Calculated properties

CaMgTi2O6 in R3 by DFT-r2SCAN → B_0 159 GPa
Cu2SnSeS2 in Cc by r²SCAN+rVV10 → B_0 74 GPa
HfZrSb in I4/mmm by DFT-r2SCAN → B_0 119 GPa
Cd31TiO16Te16 in C2 by DFT-r2SCAN → B_0 64 GPa
Ni5Ir in C2/m by DFT-r2SCAN → B_0 236 GPa
L12 ScRh3 by r²SCAN+rVV10 → B_0 212 GPa
ZrAsSe in P4/nmm by DFT-r2SCAN → B_0 108 GPa
orthorhombic perovskite strontium hafnate in Pnma by DFT-r2SCAN → B_0 167 GPa
Hf2ZrGeO8 in I-42m by DFT-r2SCAN → B_0 224 GPa
Li4LaP2 in R-3m by DFT-r2SCAN → B_0 54 GPa
CuSbS3 in Pnma by r²SCAN+rVV10 → B_0 30 GPa
Mg3Pt in P63/mmc by DFT-r2SCAN → B_0 77 GPa
BaMgPF in P4/nmm by DFT-r2SCAN → B_0 52 GPa
γ-orthorhombic boron by DFT-r2SCAN → B_0 227 GPa; vs experiment: bulk modulus 227 GPa (γ (orthorhombic))
alpha-Ga4GeO8 in C2/m by r²SCAN+rVV10 → B_0 177 GPa
Ba4RuO6 in R-3c by DFT-r2SCAN → B_0 88 GPa